{"formula": "In2GaAlN4", "sg": "No. 44", "case": "+2% biaxial strain in the (001) plane", "xc": "TPSSh", "calculated minimum vertical band gap [eV]": 1.276}
{"formula": "COSe", "sg": "R3m", "xc": "DSH", "calculated minimum vertical band gap [eV]": 7.682}
{"formula": "SO2", "sg": "Aea2", "xc": "HSE12s", "calculated minimum vertical band gap [eV]": 5.374, "harmonic mean of the directional hole effective masses [m0]": 2.055}
{"formula": "Sr2Ge3S8", "sg": "No. 12", "xc": "LAK", "calculated minimum vertical band gap [eV]": 1.070}